r²SCAN predicts that a (110)-oriented surface of WCu$_{4}$Al$_{3}$ (P4/mmm) (7.8 Å film) has a mean nearest-neighbour distance of 2.493 angstrom, a vertical distance between the film's topmost and bottommost nuclei of 6.477 angstrom and a shortest interatomic distance of 2.448 angstrom.

DFT-LDA predicts that a (110)-oriented surface of WIr (P4/mmm) (5.8 Å film) (remark: doubtful: it includes the strain energy of another functional's geometry) has a surface energy γ of 4.00 J/m2.

GGA-PBEsol gives neutral antisite cobalt on the phosphorus sublattice (Co$_{\mathrm{P}}$) in CoPTe (Pmn2$_{1}$) (24-atom cell, from the pure elements) a defect formation enthalpy ΔH$_{f}$ of 2.67 eV.

r²SCAN gives a substitutional gallium impurity at the indium site (Ga$_{\mathrm{In}}$) in TaNbIn (I4mm) (1 in 9) a ΔE$_{sub}$ of -0.35 eV.